First-principles data

crystal	symmetry	theory	result
CsSrUBr6	P-31c, trigonal	r²SCAN+U	occupied Br 4p band centre relative to the VBM -3.25 eV
Pd5HgAs	P4/mmm	r2SCAN	interband part of Im ε(ω) at a photon energy of 0.5 eV 23; interband part of Im ε(ω) at a photon energy of 0.75 eV 37; interband part of Im ε(ω) at a photon energy of 1 eV 36; interband part of Im ε(ω) at a photon energy of 1.25 eV 32; interband part of Im ε(ω) at a photon energy of 1.5 eV 28; interband part of Im ε(ω) at a photon energy of 2 eV 22